rev-vdW-DF2 gives MoI$_3$* → MoI$_2$* + I* on Mo(110) (remark: the barrier may be too low, as DFT didn't follow the whole path) a transition-state Mo–I bond length for the bond being broken of 3.53 angstrom, an absolute value of the transition-state imaginary frequency, frozen slab of 51 1/cm, a net charge on the adsorbate at the saddle point (Bader partitioning) of -1.10 e and a ZPE(TS) − ZPE(reactant state) of -0.01 eV.
rev-vdW-DF2 gives dissociation of adsorbed MoI$_3$ into MoI$_2$* and I* on Si-terminated t-MoSi$_2$(112) (tetragonal) a transition-state Mo–I bond length for the bond being broken of 3.39 angstrom, an absolute value of the transition-state imaginary frequency, frozen slab of 20 1/cm, a net charge on the adsorbate at the saddle point (Bader partitioning) of -0.81 e and a ZPE(TS) − ZPE(reactant state) of 0.00 eV.